| crystal | symmetry | system | theory | Seebeck coefficient with 10¹⁹ holes per cm³ at 900 K by AMSET [μV/K] | peak power factor with holes at 900 K by AMSET [μW/(cm K²)] | peak power factor with holes at 900 K by AMSET along the best axis [μW/(cm K²)] | ratio of the best axis's peak power factor with holes at 900 K by AMSET to the worst axis's at that doping | peak figure of merit with holes at 900 K for an assumed lattice |
|---|---|---|---|---|---|---|---|---|
| AgCu₃O₂ | R-3m | temperature: 900, bands: hse06, carriers: holes, doping: 19 | AMSET without the carriers' screening of phonons (r2SCAN's bands fitted to HSE06's, with spin-orbit coupling) | 573 | 16.3 | 20.0 | 2.2 | 0.84 |
| SiC₂ | R-3m | temperature: 900, bands: hse06, carriers: holes, doping: 19 | AMSET without the carriers' screening of phonons (r2SCAN's bands fitted to HSE06's, with spin-orbit coupling) | 405 | 26.7 | 38.6 | 1.9 | 1.27 |
| Y₃GaTe₆ | Cmc2₁ | temperature: 900, bands: hse06, carriers: holes, doping: 19 | AMSET without the carriers' screening of phonons (r2SCAN's bands fitted to HSE06's, with spin-orbit coupling) | 441 | 7.0 | 9.8 | 2.0 | 0.52 |